Relaxed structures from a DFT study of a Ge vacancy near the interface of SiO2 on relaxed Si0.25Ge0.75(001)

They can include metastable forms and reference structures, such as a clean host or a free molecule. Learned potentials proposed many of the starting structures, and made any amorphous part.

A periodic cell (Ge69H4O72Si66, charge -4), relaxed in HSE06:
211
Lattice="11.2212 0 0 0 11.2212 0 0.0683 0.5976 30.4881" pbc="T T T"
O 10.559 5.519 0.097
O 11.145 0.343 0.343
O 3.593 11.189 0.334
Ge 6.714 1.176 0.531
O 5.362 9.308 0.472
Ge 1.655 7.47 0.612
Si 4.803 4.838 0.78
Si 6.685 6.398 0.792
Si 0.991 1.473 0.895
Si 10.102 10.426 0.921
Si 9.65 4.46 0.956
Si 2.792 0.278 1.804
Si 5.888 8.404 1.756
Ge 2.898 5.811 1.933
Ge 5.666 2.924 1.958
Ge 8.402 0.305 2.134
Ge 0.168 8.778 2.126
Ge 11.001 2.971 2.217
Ge 8.335 5.764 2.367
Ge 4.127 1.599 3.328
Ge 4.318 7.257 3.318
Ge 7.097 9.848 3.333
Ge 1.449 4.366 3.371
Ge 9.868 7.325 3.462
Ge 1.597 10.262 3.517
Ge 7.026 4.177 3.608
Ge 9.937 1.386 3.806
Si 2.926 8.645 4.721
Ge 5.581 11.31 4.678
Si 2.713 2.884 4.819
Ge 5.549 5.702 4.805
Ge 0.027 5.792 4.794
Si 8.49 2.915 4.942
Si 8.53 8.69 4.892
Ge 1.066 1.176 5.714
Ge 10.13 10.22 5.968
Si 4.105 4.304 6.133
Ge 7.075 7.177 6.099
Ge 1.459 7.266 6.138
Ge 7.016 1.496 6.169
Si 9.86 4.362 6.211
Si 4.234 9.963 6.16
Ge 2.738 0.182 7.389
Ge 0.101 2.87 7.406
Ge 5.56 2.942 7.515
Ge 2.795 5.754 7.535
Ge 5.652 8.586 7.517
Si 11.215 8.629 7.5
Ge 8.507 11.312 7.512
Ge 8.466 5.78 7.55
Ge 4.138 1.534 8.929
Ge 9.834 1.608 8.919
Ge 1.389 4.305 8.933
Ge 7.042 4.328 8.937
Ge 4.212 7.189 8.935
Ge 9.87 7.229 8.944
Ge 1.446 9.935 8.91
Ge 7.071 9.969 8.957
Si 2.83 2.984 10.344
Si 8.467 2.968 10.345
Ge 5.6 5.742 10.335
Ge 11.203 5.719 10.349
Si 8.446 8.592 10.349
Ge 5.606 11.369 10.343
Ge 11.232 11.363 10.324
Si 2.841 8.582 10.352
Ge 1.449 1.589 11.739
Ge 7.064 1.588 11.734
Si 9.811 4.326 11.744
Si 4.198 4.354 11.723
Ge 1.439 7.138 11.711
Ge 7.03 7.176 11.721
Si 4.228 9.953 11.719
Si 9.812 9.966 11.695
Ge 11.177 8.542 13.047
Ge 5.646 3.045 13.118
Ge 8.418 5.722 13.114
Ge 2.893 11.375 13.116
Ge 8.477 11.36 13.137
Ge 11.233 2.992 13.173
Ge 2.82 5.708 13.166
Ge 5.584 8.566 13.152
Ge 1.382 9.947 14.396
Ge 4.33 1.602 14.546
Ge 9.825 7.1 14.525
Ge 7.086 9.915 14.549
Ge 9.833 1.589 14.598
Ge 6.987 4.45 14.649
Ge 4.13 7.184 14.607
Ge 1.44 4.331 14.687
Si 8.507 8.533 15.926
Si 2.649 8.587 15.905
Ge 0.082 11.345 15.931
Si 2.873 2.867 16.019
Si 8.417 3.004 15.954
Ge 5.757 11.365 15.972
Ge 11.238 5.822 16.098
Ge 5.564 5.92 16.117
Ge 3.763 10.369 17.009
Si 2.039 0.859 17.105
Si 10.315 9.516 17.1
Si 7.218 1.547 17.326
Si 4.263 4.288 17.345
Si 0.822 7.828 17.251
Ge 9.899 4.203 17.439
Si 7.061 7.383 17.415
H 10.906 3.169 17.972
O 8.402 0.926 18.334
O 7.746 6.288 18.403
Si 5.543 2.668 18.502
O 3.315 5.053 18.507
O 6.495 8.534 18.481
H 3.954 10.017 18.487
O 9.899 9.96 18.651
O 1.859 0.826 18.781
O 1.007 7.682 18.917
O 4.372 1.603 18.962
Si 8.885 5.474 19.196
Si 9.014 11.088 19.382
Si 2.944 1.58 19.704
O 0.91 5.193 19.669
Si 2.406 4.615 19.763
O 9.947 6.559 19.799
O 2.313 3.038 19.91
O 6.173 3.186 19.912
Si 0.324 6.672 19.971
Si 6.669 9.153 19.958
O 7.726 10.365 20.061
O 9.967 0.604 20.5
O 8.15 4.793 20.49
O 5.231 9.692 20.514
Si 6.705 4.254 20.968
O 7.158 8.015 21.024
O 5.601 5.433 21.071
O 3.213 0.971 21.166
O 3.003 5.146 21.158
O 3.996 7.521 21.314
O 0.657 7.109 21.492
Si 4.239 5.979 21.725
Si 4.448 9.004 21.759
Si 10.582 11.477 21.965
O 3.157 9.839 22.232
O 10.093 9.968 22.227
O 0.975 11.467 22.182
O 6.853 3.483 22.37
Si 2.583 11.357 22.378
Si 6.957 8.005 22.63
O 5.567 8.807 22.941
O 9.954 1.261 23.057
Si 0.505 6.866 23.076
O 6.916 6.493 23.174
O 4.22 5.808 23.33
O 11.018 5.458 23.419
O 8.169 8.698 23.391
Si 9.693 9.141 23.541
O 10.759 7.971 23.721
O 3.108 0.681 23.806
O 1.932 6.96 23.807
Si 6.584 3.049 23.894
O 5.218 2.217 24.046
O 7.745 2.02 24.327
Si 9.353 1.951 24.39
O 9.894 3.445 24.448
Si 3.21 6.279 24.512
Si 10.153 4.996 24.71
Si 7.177 5.923 24.674
O 6.573 4.419 24.773
O 8.773 5.825 24.847
O 9.707 10.028 24.847
Si 4.107 1.388 24.883
O 2.806 4.993 25.373
O 3.934 7.376 25.435
O 9.776 1.18 25.738
O 3.239 2.455 25.707
O 6.519 6.99 25.7
O 4.788 11.574 25.927
O 10.981 5.205 26.058
O 0.632 10.811 26.148
Si 10.239 10.888 26.073
Si 5.186 7.592 26.449
Si 3.245 3.878 26.46
O 5.216 9.163 26.825
O 4.683 4.218 27.09
Si 4.538 10.597 27.231
O 9.61 10.29 27.422
O 2.926 10.48 27.359
Si 1.443 11.059 27.547
O 2.215 3.837 27.661
Si 10.75 5.124 27.666
O 1.335 1.411 27.827
O 5.008 6.721 27.783
O 9.238 5.603 27.981
O 10.971 3.586 28.157
O 6.831 4.799 28.323
Si 5.266 5.181 28.262
O 0.611 6.132 28.316
Si 1.19 2.885 28.464
O 5.112 11.152 28.63
O 0.671 10.239 28.692
Si 10.334 9.757 28.789
O 10.381 8.161 28.904
Si 8.085 5.453 29.122
Si 0.213 7.094 29.594
H 7.412 2.317 29.731
O 4.546 4.999 29.675
O 7.52 6.842 29.762
O 1.56 2.86 30.006
O 9.535 10.395 30.009
O 8.668 4.478 30.275
Si 5.139 11.363 30.303
H 2.73 9.018 30.442

A periodic cell (Ge69H4O72Si66, charge -4), relaxed in HSE06:
211
Lattice="11.2212 0 0 0 11.2212 0 0.0683 0.5976 30.4881" pbc="T T T"
O 10.56 5.525 0.098
O 11.148 0.342 0.337
O 3.591 11.191 0.341
Ge 6.715 1.184 0.533
O 5.364 9.316 0.478
Ge 1.658 7.471 0.609
Si 4.803 4.842 0.776
Si 6.686 6.403 0.787
Si 0.986 1.478 0.89
Si 10.105 10.427 0.917
Si 9.647 4.471 0.958
Si 2.789 0.293 1.806
Si 5.895 8.405 1.755
Ge 2.898 5.809 1.931
Ge 5.664 2.931 1.959
Ge 8.405 0.304 2.131
Ge 0.17 8.779 2.122
Ge 10.993 2.972 2.212
Ge 8.334 5.78 2.37
Ge 4.125 1.606 3.33
Ge 4.328 7.253 3.309
Ge 7.101 9.852 3.334
Ge 1.449 4.355 3.366
Ge 9.876 7.337 3.47
Ge 1.603 10.255 3.514
Ge 7.027 4.183 3.604
Ge 9.929 1.395 3.808
Si 2.942 8.645 4.707
Ge 5.579 11.311 4.674
Si 2.684 2.858 4.827
Ge 5.551 5.702 4.807
Ge 0.027 5.783 4.783
Si 8.486 2.924 4.944
Si 8.553 8.723 4.9
Ge 0.994 1.092 5.658
Si 10.068 10.234 5.976
Si 4.096 4.294 6.122
Ge 7.085 7.187 6.094
Ge 1.478 7.254 6.102
Ge 7.012 1.5 6.163
Si 9.862 4.362 6.214
Si 4.236 9.963 6.159
Ge 2.727 0.19 7.366
Ge 0.106 2.851 7.38
Ge 5.553 2.942 7.511
Ge 2.795 5.75 7.527
Ge 8.457 5.776 7.548
Ge 5.653 8.584 7.513
Ge 11.192 8.659 7.465
Ge 8.51 11.313 7.494
Ge 4.13 1.533 8.917
Ge 9.837 1.609 8.908
Ge 1.381 4.298 8.917
Ge 7.034 4.324 8.931
Ge 4.209 7.188 8.929
Ge 1.466 9.962 8.92
Ge 7.073 9.968 8.947
Ge 9.845 7.215 8.957
Si 2.825 2.985 10.335
Si 8.462 2.963 10.336
Ge 5.596 5.742 10.331
Ge 11.201 5.713 10.342
Si 2.841 8.581 10.349
Ge 5.603 11.371 10.331
Ge 11.231 11.37 10.326
Si 8.434 8.59 10.354
Ge 1.445 1.596 11.739
Ge 7.059 1.588 11.728
Si 9.807 4.323 11.737
Si 4.192 4.353 11.716
Ge 1.435 7.138 11.705
Ge 7.02 7.177 11.724
Si 4.229 9.954 11.713
Si 9.809 9.966 11.691
Ge 11.174 8.542 13.043
Ge 5.642 3.046 13.112
Ge 8.415 5.721 13.108
Ge 2.891 11.377 13.109
Ge 8.473 11.361 13.132
Ge 11.229 2.995 13.173
Ge 2.815 5.708 13.162
Ge 5.577 8.567 13.153
Ge 1.381 9.947 14.391
Ge 4.325 1.604 14.542
Ge 9.822 7.1 14.521
Ge 7.083 9.915 14.546
Ge 9.83 1.589 14.595
Ge 6.984 4.45 14.644
Ge 4.123 7.184 14.605
Ge 1.436 4.334 14.686
Si 8.504 8.533 15.922
Si 2.646 8.588 15.904
Ge 0.08 11.346 15.926
Si 2.87 2.869 16.017
Si 8.414 3.005 15.952
Ge 5.755 11.367 15.968
Ge 11.235 5.825 16.097
Ge 5.562 5.921 16.114
Ge 3.762 10.371 17.006
Si 2.037 0.86 17.102
Si 10.311 9.518 17.096
Si 0.818 7.831 17.249
Si 7.214 1.548 17.324
Si 4.26 4.29 17.342
Ge 9.895 4.205 17.437
Si 7.058 7.384 17.412
H 10.904 3.171 17.97
O 8.398 0.928 18.333
O 7.744 6.29 18.402
Si 5.542 2.671 18.5
O 3.314 5.056 18.506
O 6.494 8.536 18.478
H 3.957 10.024 18.485
O 9.896 9.963 18.647
O 1.859 0.825 18.778
O 1.004 7.688 18.915
O 4.371 1.606 18.963
Si 8.883 5.476 19.195
Si 9.011 11.09 19.379
Si 2.941 1.583 19.702
O 0.909 5.198 19.668
Si 2.404 4.617 19.76
O 9.944 6.562 19.797
O 2.306 3.039 19.903
O 6.174 3.191 19.908
Si 0.322 6.676 19.969
Si 6.667 9.154 19.955
O 7.724 10.366 20.06
O 9.965 0.605 20.498
O 8.149 4.799 20.491
O 5.229 9.693 20.511
Si 6.703 4.257 20.967
O 7.156 8.016 21.022
O 5.599 5.435 21.072
O 3.209 0.978 21.166
O 3.001 5.144 21.158
O 3.991 7.522 21.309
O 0.656 7.112 21.491
Si 4.236 5.981 21.723
Si 4.444 9.005 21.754
Si 10.58 11.479 21.963
O 3.154 9.842 22.226
O 10.092 9.969 22.226
O 0.972 11.47 22.183
O 6.851 3.484 22.368
Si 2.581 11.36 22.377
Si 6.955 8.008 22.627
O 5.562 8.807 22.937
O 9.95 1.262 23.055
Si 0.502 6.87 23.074
O 6.917 6.497 23.172
O 4.217 5.815 23.328
O 11.019 5.46 23.418
O 8.163 8.706 23.389
Si 9.688 9.144 23.539
O 10.751 7.97 23.719
O 3.109 0.68 23.805
O 1.929 6.968 23.807
Si 6.582 3.052 23.892
O 5.217 2.22 24.046
O 7.743 2.023 24.328
Si 9.351 1.953 24.388
O 9.893 3.447 24.444
Si 3.208 6.287 24.51
Si 10.152 4.998 24.709
Si 7.177 5.927 24.672
O 6.572 4.422 24.771
O 8.773 5.827 24.847
O 9.706 10.03 24.846
Si 4.105 1.391 24.882
O 2.805 5.001 25.373
O 3.933 7.384 25.433
O 9.777 1.183 25.736
O 3.236 2.46 25.702
O 6.518 6.994 25.699
O 4.785 11.58 25.931
O 10.981 5.205 26.057
O 0.631 10.812 26.147
Si 10.239 10.891 26.071
Si 5.185 7.597 26.447
Si 3.244 3.883 26.456
O 5.217 9.168 26.827
O 4.682 4.221 27.087
Si 4.536 10.601 27.233
O 9.608 10.294 27.421
O 2.925 10.479 27.359
Si 1.442 11.06 27.546
O 2.215 3.84 27.658
Si 10.75 5.125 27.664
O 1.337 1.412 27.824
O 5.006 6.724 27.78
O 9.238 5.603 27.98
O 10.97 3.587 28.155
O 6.831 4.804 28.321
Si 5.266 5.185 28.259
O 0.61 6.133 28.316
Si 1.191 2.887 28.46
O 5.107 11.156 28.634
O 0.669 10.242 28.691
Si 10.333 9.759 28.786
O 10.381 8.163 28.9
Si 8.084 5.459 29.12
Si 0.213 7.097 29.592
H 7.411 2.324 29.732
O 4.546 5.001 29.672
O 7.521 6.85 29.757
O 1.56 2.864 30.002
O 9.534 10.395 30.008
O 8.662 4.488 30.28
Si 5.138 11.369 30.307
H 2.733 9.021 30.442

A periodic cell (Ge139H8O144Si132, charge +1, net moment 1 μB), relaxed in HSE06:
423
Lattice="11.2212 11.2212 0 -11.2212 11.2212 0 0.0683 0.5976 30.4881" pbc="T T T"
O -0.529 5.365 0.169
O -0.612 16.812 0.151
O -7.558 11.199 0.345
O -0.064 0.315 0.362
O 5.355 9.265 0.437
O -0.058 11.526 0.368
Ge 1.686 7.374 0.505
O -5.823 9.313 0.466
O 3.611 11.132 0.464
Ge -4.466 12.392 0.481
Ge 6.709 12.374 0.532
Ge 1.701 18.67 0.512
Si -6.401 16.022 0.725
Si 4.806 16.045 0.73
Si -4.527 17.597 0.739
Si 0.985 1.472 0.849
Si -4.511 6.367 0.75
Si -1.109 10.359 0.829
Si 10.108 10.377 0.84
Si 0.988 12.704 0.806
Si -1.559 15.734 0.907
Si -1.569 4.392 0.959
Si -5.305 8.38 1.712
Si 5.852 8.352 1.705
Si -8.375 11.595 1.735
Si 2.777 11.605 1.822
Ge 2.912 5.766 1.878
Ge -5.492 14.147 1.913
Ge 5.679 14.145 1.925
Ge 2.919 17.041 1.884
Ge 0.126 8.629 1.96
Ge -2.836 11.41 2.037
Ge 0.126 19.905 2.007
Ge 8.372 11.375 2.093
Ge -0.145 14.265 2.106
Ge -0.196 2.864 2.299
Ge -2.868 5.742 2.335
Ge -2.884 16.996 2.33
Ge -9.45 10.004 3.232
Ge 1.441 4.373 3.337
Ge -6.884 7.257 3.269
Ge 4.274 7.254 3.276
Ge -4.131 9.818 3.316
Ge 7.009 9.795 3.301
Ge 1.596 10.027 3.308
Ge -7.005 12.817 3.291
Ge 4.167 12.846 3.334
Ge 1.464 15.642 3.338
Ge -1.336 7.274 3.428
Ge -1.353 18.527 3.433
Ge -1.49 12.834 3.516
Ge -4.178 15.422 3.578
Ge 7.061 15.371 3.562
Ge 9.728 12.567 3.814
Si 2.878 3.011 4.707
Si 2.912 8.623 4.748
Ge -5.593 11.318 4.669
Ge 5.581 11.32 4.683
Ge 0.058 11.369 4.737
Ge -5.605 5.737 4.777
Ge 0.044 5.778 4.783
Ge 5.589 5.767 4.761
Si -8.252 8.616 4.754
Si -2.722 8.612 4.832
Si 8.464 8.655 4.799
Si 2.83 14.249 4.765
Ge 0.041 17.038 4.776
Si -2.793 2.902 5.039
Si -2.759 14.178 4.987
Ge 9.854 10.268 5.967
Ge -4.139 7.168 6.141
Ge 1.473 7.23 6.124
Ge 7.07 7.194 6.145
Si -6.934 9.974 6.135
Si 4.223 9.986 6.145
Ge 1.443 12.83 6.133
Ge 1.451 18.52 6.12
Ge 1.568 1.69 6.224
Si -1.377 4.393 6.191
Si 4.203 4.381 6.169
Si -1.343 9.993 6.159
Ge -4.198 12.718 6.179
Ge 6.914 12.754 6.229
Si -1.344 15.626 6.193
Si 4.162 15.635 6.156
Si 0.03 19.979 7.42
Ge 2.833 5.78 7.548
Ge -5.562 8.597 7.542
Ge 5.625 8.611 7.528
Ge -8.346 11.325 7.542
Ge 2.847 11.389 7.545
Ge -5.602 14.205 7.535
Ge 2.808 17.049 7.549
Ge -0.013 2.98 7.56
Ge -2.759 5.77 7.59
Ge 0.031 8.606 7.563
Ge -2.734 11.355 7.573
Ge 8.412 11.409 7.587
Ge 0.038 14.226 7.563
Ge 5.532 14.239 7.575
Ge -2.738 17.023 7.561
Ge -1.358 18.549 8.89
Ge 1.461 4.366 8.99
Ge -6.997 7.22 8.968
Ge -1.39 7.212 9.003
Ge 4.226 7.21 8.971
Ge -4.144 9.961 8.988
Ge 1.456 9.985 8.997
Ge 7.039 9.963 8.992
Ge -7.002 12.841 8.994
Ge -1.37 12.818 8.983
Ge 4.178 12.826 9.019
Ge 9.812 12.814 9.01
Ge -4.147 15.587 8.977
Ge 1.446 15.613 8.987
Ge 7.04 15.572 8.99
Ge 1.42 21.189 8.967
Ge -0.003 17.038 10.334
Si -2.764 2.996 10.399
Ge -0.011 5.745 10.39
Si -2.785 8.598 10.402
Si 2.856 8.596 10.388
Ge -5.573 11.384 10.382
Ge 0.03 11.395 10.408
Ge 5.634 11.408 10.393
Si -8.381 14.219 10.4
Si -2.742 14.211 10.373
Si 2.828 14.243 10.408
Ge -5.604 16.992 10.366
Ge 5.606 17.001 10.378
Si -2.775 19.838 10.368
Si 2.845 19.821 10.376
Ge 0.024 22.615 10.401
Ge 1.46 7.157 11.747
Si -6.991 9.984 11.732
Si -1.409 9.979 11.727
Si 4.241 9.979 11.739
Si -1.394 15.605 11.73
Ge 1.449 18.397 11.746
Si -1.413 21.204 11.727
Si -1.403 4.348 11.778
Ge -4.198 7.2 11.774
Ge -9.766 12.841 11.798
Ge -4.138 12.842 11.774
Ge 7.078 12.831 11.793
Ge 1.452 12.854 11.799
Si -7.002 15.605 11.753
Si 4.211 15.61 11.76
Ge -4.181 18.421 11.751
Ge -2.8 5.743 13.147
Ge -0.041 8.553 13.074
Ge -8.31 11.398 13.146
Ge 2.91 11.401 13.137
Ge -2.793 16.962 13.13
Ge -0.043 19.785 13.078
Ge 0.014 3.025 13.219
Ge 2.83 5.722 13.201
Ge -5.648 8.598 13.183
Ge 5.589 8.592 13.174
Ge -2.736 11.376 13.169
Ge 8.488 11.376 13.181
Ge -5.567 14.29 13.152
Ge 0.011 14.272 13.196
Ge 5.652 14.295 13.156
Ge 2.824 16.955 13.198
Ge 1.401 9.964 14.399
Ge 1.394 21.191 14.411
Ge -1.386 7.11 14.547
Ge -1.386 18.327 14.542
Ge 4.137 7.21 14.625
Ge -4.136 9.938 14.568
Ge 7.093 9.924 14.571
Ge -6.88 12.84 14.572
Ge -1.384 12.846 14.612
Ge 4.342 12.836 14.567
Ge 9.841 12.83 14.635
Ge 4.127 18.435 14.632
Ge 1.448 4.356 14.726
Ge 1.447 15.582 14.718
Ge -4.218 15.695 14.669
Ge 7 15.692 14.678
Si -2.714 8.546 15.927
Si 2.653 8.613 15.916
Ge 0.094 11.361 15.917
Si -2.715 19.75 15.933
Si 2.65 19.836 15.925
Ge 0.092 22.575 15.941
Ge -5.46 11.383 15.992
Ge 5.763 11.377 15.982
Si -8.329 14.107 16.035
Si 2.892 14.107 16.024
Si -2.796 14.25 15.979
Si 8.427 14.252 15.988
Ge 0.007 5.832 16.13
Ge 5.567 5.938 16.13
Ge 0.01 17.051 16.125
Ge 5.565 17.158 16.13
Ge -7.449 10.392 17.022
Ge 3.774 10.39 17.017
Si -0.911 9.542 17.098
Si -9.173 12.1 17.11
Si 2.051 12.101 17.099
Si -0.914 20.745 17.1
Si 0.816 7.851 17.256
Si -4.005 12.792 17.347
Si 7.216 12.782 17.336
Si 0.817 19.065 17.26
Si -4.159 7.397 17.417
Si 7.062 7.387 17.434
Si -6.947 15.531 17.371
Si 4.271 15.524 17.365
Ge -1.313 4.213 17.488
Ge -1.308 15.427 17.473
H -0.287 14.379 17.937
H -0.287 3.17 17.957
O -2.811 12.162 18.311
O 8.42 12.151 18.288
O -3.452 6.292 18.364
O -4.735 8.551 18.445
O -3.474 17.477 18.367
O 3.314 5.092 18.488
O 6.505 8.533 18.48
H -7.251 10.037 18.492
H 3.973 10.033 18.487
Si -5.681 13.901 18.537
Si 5.54 13.891 18.526
O 3.304 16.299 18.48
O -1.318 9.996 18.63
O -1.343 21.182 18.629
O -9.366 12.049 18.766
O 1.854 12.05 18.754
O 1.003 7.721 18.903
O -6.866 12.835 18.938
O 4.354 12.834 18.945
O 1.002 18.929 18.907
Si -2.338 5.508 19.227
Si -2.338 16.706 19.215
Si -2.216 11.107 19.387
Si 9.003 11.098 19.372
O 0.919 5.235 19.64
O 0.892 16.433 19.602
Si -8.292 12.821 19.702
Si 2.924 12.813 19.701
Si 2.384 15.852 19.737
O 2.292 3.059 19.834
Si 2.406 4.639 19.752
O -1.268 6.594 19.793
O 2.289 14.272 19.844
O -1.281 17.81 19.771
Si -4.57 9.16 19.939
O -5.045 14.404 19.936
O 6.204 14.401 19.908
Si 0.333 6.707 19.975
Si 6.658 9.168 19.965
O -3.511 10.371 20.023
O 7.696 10.399 20.024
Si 0.32 17.905 19.961
O -3.09 4.832 20.498
O -6.01 9.697 20.477
O 5.206 9.689 20.487
O -1.277 11.847 20.501
O 9.968 11.829 20.468
O -3.067 16.015 20.492
O -4.084 8.003 20.979
O 7.166 8.052 21.038
Si -4.511 15.479 20.994
Si 6.692 15.486 20.979
O 5.562 16.639 21.045
O 3.019 5.125 21.15
O 2.969 16.371 21.135
O -5.606 16.663 21.077
O -8.027 12.228 21.162
O 3.18 12.213 21.16
O 3.984 7.513 21.29
O 3.973 18.746 21.268
O 0.689 7.138 21.483
O 0.672 18.305 21.478
Si 4.243 5.981 21.72
Si -6.793 9.005 21.725
Si 4.417 9.003 21.735
Si 4.207 17.209 21.698
Si 10.572 11.459 21.936
Si -0.667 11.476 21.969
O 3.115 9.835 22.18
O -8.077 9.851 22.195
O -1.144 9.955 22.186
O -10.26 11.472 22.166
O 0.946 11.482 22.181
O -1.124 21.159 22.168
Si -8.654 11.363 22.361
Si 2.552 11.35 22.36
O -4.355 14.711 22.391
O 6.843 14.709 22.372
Si -4.287 7.985 22.588
Si 6.941 8.057 22.645
O -5.671 8.795 22.901
O 5.526 8.824 22.928
O 9.909 12.441 23.026
O -4.341 6.472 23.136
Si 0.519 6.881 23.066
O -1.314 12.447 23.081
Si 0.478 18.054 23.058
O -4.291 17.764 23.191
O 4.223 5.817 23.326
O -3.062 8.654 23.342
O 4.183 17.056 23.304
O -0.192 5.466 23.375
O 8.121 8.801 23.416
O -0.193 16.623 23.39
Si -1.547 9.118 23.491
Si -1.54 20.358 23.493
O -0.462 7.972 23.707
O -0.562 19.113 23.657
O 1.934 6.969 23.822
O -8.125 11.897 23.794
O 3.099 11.864 23.793
O 1.884 18.194 23.832
Si -4.649 14.285 23.915
Si 6.569 14.261 23.892
O 5.21 13.415 24.043
O -6.022 13.458 24.064
O 7.735 13.245 24.338
Si 9.341 13.164 24.348
O -1.316 3.43 24.374
Si -1.891 13.143 24.419
O -3.496 13.262 24.379
Si 3.218 6.285 24.506
O -1.294 14.616 24.503
Si 3.184 17.513 24.493
Si -1.081 4.981 24.634
Si -4.06 5.907 24.63
Si -1.063 16.18 24.68
Si -4.036 17.154 24.672
O -2.462 5.801 24.799
O -1.563 10.006 24.801
O 6.541 15.633 24.771
O -4.678 15.666 24.779
O -2.442 17.003 24.843
O -1.383 21.242 24.795
Si -7.134 12.605 24.864
Si 4.092 12.582 24.855
O 2.817 4.996 25.378
O 3.949 7.369 25.45
O 2.809 16.212 25.355
O 3.92 18.589 25.443
O -4.699 6.973 25.679
O 9.792 12.412 25.707
O -8.014 13.647 25.721
O 3.217 13.644 25.686
O -4.674 18.211 25.736
O -1.484 12.349 25.772
O -6.46 11.559 25.917
O 4.753 11.554 25.935
O -0.267 5.176 26.008
Si -1.025 10.826 26.036
Si 10.284 10.911 26.018
O -0.223 16.428 26.031
O 0.593 10.742 26.139
O 0.675 22.09 26.175
Si 3.243 3.862 26.435
Si -6.027 7.574 26.419
Si 3.23 15.074 26.407
Si 5.2 7.584 26.451
O -5.988 9.139 26.839
O 5.213 9.148 26.886
O -6.534 15.394 27.085
O 4.654 15.395 27.096
Si -6.673 10.572 27.197
Si 4.505 10.577 27.216
O -1.638 10.151 27.377
O 9.629 10.292 27.364
O -8.271 10.44 27.432
O 2.899 10.438 27.39
Si 1.403 10.989 27.521
Si -0.49 5.065 27.591
Si -9.745 11.05 27.571
O 2.183 15.018 27.607
Si -0.466 16.32 27.613
O 2.233 3.844 27.672
O 5.017 6.7 27.795
O 1.273 12.558 27.848
O 5.039 17.919 27.772
O -1.992 5.54 27.984
O -9.806 12.605 27.956
O -1.965 16.833 27.971
O -0.254 3.538 28.115
O -0.278 14.788 28.147
Si -5.959 16.377 28.222
Si 5.246 16.376 28.226
O 0.572 6.081 28.284
O -4.394 15.988 28.35
O 0.612 17.312 28.32
Si 1.203 2.893 28.445
Si 1.163 14.066 28.385
O 6.798 15.945 28.384
O -6.074 11.148 28.61
O 5.043 11.172 28.649
Si -0.918 9.667 28.738
O 0.64 10.143 28.677
Si -0.89 20.974 28.712
O 0.671 21.44 28.704
O -0.854 19.378 28.89
O -0.9 8.083 29.032
Si -3.142 5.386 29.101
Si -3.13 16.674 29.072
Si 0.203 18.314 29.527
Si 0.188 6.987 29.571
H -3.689 13.56 29.746
O -6.675 16.182 29.659
O 4.518 16.22 29.662
O -3.682 18.065 29.746
O -3.664 6.792 29.764
H 7.495 13.502 29.783
O -1.711 10.384 29.945
O 1.56 14.059 29.945
O 1.488 2.946 30.03
O 9.521 10.386 29.954
Si -6.036 11.344 30.238
O -2.544 4.434 30.294
Si 5.115 11.322 30.284
O -2.527 15.728 30.262
H 2.757 8.971 30.421
H 2.784 20.275 30.459
